Simulation summary

* x = 1.5 composition of a-SiOₓ modeled by Si₄₄O₆₆, reaction Si-Si + HCl → Si-Cl + H-Si of one molecule with one Si-Si bond, one typical bond, r = 2.37 Å, attacked Si with CN_O = 3 and CN_Si = 1, leaving Si with CN_O = 2 and CN_Si = 2, leaving-atom angles to the bond 99°/109°/117°: PBE0-D3(BJ) on r2SCAN+rVV10 geometries (remark: the glass is a bond-switching model) calculated band gap E_g at Γ of the pristine host (no molecule present) 5.01 eV, calculated reactant-state energy gap of the cell at the Gamma point (molecule alongside) 5.04 eV, calculated gamma-point energy gap of the simulation cell at the TS geometry 4.85 eV, calculated cell bandgap at the Γ point after the reaction 4.99 eV
* fluorine-on-oxygen substitutional defect in InGaZnO₄ (amorphous), O site, original bond lengths 1.89 Å (Ga), 1.95 Å (Zn), 2.12 Å (In): HSE06 hybrid DFT (remark: a learned potential made the glass; not checked against measurements; one site in one model) Fermi level, counted upwards from the conduction band minimum, at which the ion takes two electrons and parts into a neutral O vacancy and a distant ion (charge +1) 0.76 eV
* amorphous In-Ga-Zn-O (In:Ga:Zn = 5:1:6), O atom (bonded to 1 In and 3 Zn; 2.40 Å from the defect) at an O vacancy with one H 2.4 Å away (charge -1; as H on metal; the missing O was bonded to 1 In and 2 Zn; the metals nearest to the vacant site are Zn at 1.5 Å, Zn at 1.6 Å, In at 2.4 Å, Zn at 2.8 Å and Zn at 2.9 Å): HSE06 on r2SCAN geometries (remark: such values missed their lab check; a learned potential made the glass; it may ionize in a larger cell; metals trap two of the electrons, and in HSE06 such forms are almost never as stable as charge +1) ¹⁷O quadrupole coupling constant (C_Q) -2.02 MHz
* splitting of surface-bound MoO(OH)Cl₂ into surface-bound MoO₂Cl₂ and one hydrogen adatom on the molybdenum/silicon-terminated (110) face of tetragonal MoSi₂: harmonic transition-state theory on rev-vdW-DF2 (remark: this method missed its lab check on barriers) 200 °C forward rate constant, log10(k/s⁻¹) 5.9, 300 °C forward rate constant, log10(k/s⁻¹) 7.2, 400 °C forward rate constant, log10(k/s⁻¹) 8.0, log10 of the reverse rate coefficient in s⁻¹ per surface site at 300 °C, for unit coverages of the reacting species 6.0
* amorphous In-Ga-Zn-O (In:Ga:Zn = 1:2:1), O atom (neighbours Ga at 1.85 Å (which has 4 O), Ga at 1.86 Å (4 O), Zn at 2.00 Å (4 O); 3.36 Å from the defect) at an O vacancy (charge +2; the missing O was bonded to 2 Ga and 1 Zn; nearest metals Zn at 2.1 Å, Ga at 2.3 Å, Ga at 2.9 Å, Ga at 3.0 Å and Zn at 3.7 Å): LAK on r2SCAN geometries (remark: such values missed their lab check; a learned potential made the glass) ¹⁷O quadrupole coupling constant (C_Q) -2.72 MHz, asymmetry parameter of the nuclear quadrupole interaction 0.69
* HfO₂:(La,Ta) in the polar Pca2₁ phase, on 6.25% and 6.25% of cation sites respectively, (001) film under 0% biaxial strain, one quasirandom Hf₂₈La₂Ta₂O₆₄ supercell, lowest of the unconstrained polarization-reversal paths found, 32 f.u. reversed: r2SCAN meta-GGA (remark: not checked against measurements) ferroelectric switching energy barrier 41.4 meV per formula unit
* clean (0001) surface of ruthenium, band of the C-O stretch of CO bonded to W (the higher in wavenumber of 2 such; one mode per cell) at the reacting site before the step W(CO)5* → W(CO)4* + CO* (earlier: W(CO)6 dissociates at its bond to CO), cell area 1.0 nm²: r2SCAN+rVV10 mean bond length ⟨r⟩ of the stretching bonds 1.144 Å, longitudinal Cartesian force constant between the bonded atoms 104.5 eV/Å²
* ordered PbZr₀.₅Ti₀.₅O₃ (space group R3m), Feᵢ center: DD-RSH-CAM (remark: a lower state may be missing; a further charge may be stable; this method missed its lab check) lowest stable net charge 0.00 e